DFT results

r²SCAN+D3(BJ) run on SeAsPO6F2 (space group P3) finished: volume per atom = 13 Å³ per atom
DFT (r2SCAN) run on orthorhombic Cd4SSe3 (space group Pmn21), P = 4.5 GPa finished: volume per atom = 26 Å³ per atom
DFT (PBEsol) run on CdGeTeO6 (space group P312) finished: electron band mass = 0.25 m₀
optB86b-vdW run on Ga2AlIn5N8 (space group P1) (remark: doubtful: it includes the strain energy of another functional's geometry) finished: ΔE_mix vs. Pmn21 GaAl3N4 and Pmn21 GaIn3N4 = 13.22 meV atom⁻¹
hybrid DFT (HSE06) run on monoclinic HgO3Zn2 (space group C2/m) finished: calculated VBM–CBM gap = 2.1 eV
hybrid DFT (HSE06) run on tetragonal Br5ClCs2Po (space group I4mm) (remark: doubtful: it includes the strain energy of another functional's geometry) finished: ΔE_mix vs. Fm-3m Cs2PoBr6 and Fm-3m Cs2PoCl6 = 1.740 meV atom⁻¹
DFT (PBEsol) run on trigonal Al9MoPtW (space group P312) finished: C33 = 286.0 GPa, C44 = 95.90 GPa, Poisson's ratio ν_H in the Hill approximation = 0.308, isotropic aggregate V_P = 5.870 km s⁻¹, polycrystalline shear wave velocity = 3.094 km s⁻¹, θ_D^el = 417.2 K
DFT (r2SCAN) run on CsCuAlF6 (space group C2) finished: volume per atom = 17 Å³ per atom
hybrid DFT (HSE06) run on monoclinic AsB4N2P (space group Pm), P = 4.5 GPa finished: volume per atom = 9 Å³ per atom
DFT (LDA) run on tetragonal As2Ga3P (space group I-4m2) (remark: without LO-TO splitting) finished: maximum zone-center phonon frequency (no LO-TO splitting) = 363 cm⁻¹
DFT (LDA) run on rhombohedral As2BaTe4 (space group R-3m) (remark: without LO-TO splitting) finished: maximum zone-center phonon frequency (no LO-TO splitting) = 201 cm⁻¹
MACE-MPA-0 (machine-learned potential) run on Ti2NbNi (space group Cmmm) finished: volume per atom = 16 Å³ per atom
DFT (PBEsol) run on trigonal Pt2Zr3 (space group P-3m1) finished: C33 = 135.1 GPa, C44 = 21.35 GPa, Poisson's ratio ν_H in the Hill approximation = 0.469
DFT (r2SCAN) run on orthorhombic Au2GeSSe2 (space group Cmc21) finished: electron band mass = 0.59 m₀
r²SCAN+D3(BJ) run on monoclinic CdLiNaO2 (space group C2/m), (001) plane strained biaxially by +2.25% finished: calculated minimum direct energy gap = 1.522 eV
DFT (PBEsol) run on monoclinic Au2Cs2Se5Te (space group C2) finished: m_h* (harmonic average over directions) = 0.462 m₀, Hill shear modulus = 7.63 GPa, Young's modulus (Voigt–Reuss–Hill average) = 19.93 GPa, maximum zone-centre phonon frequency ω_max of the modelled cell = 231.7 cm⁻¹, ΔE_mix vs. C2/c CsAuSe3 and C2/c CsAuTe3 = -3.773 meV atom⁻¹, Poisson's ratio ν_H in the Hill approximation = 0.306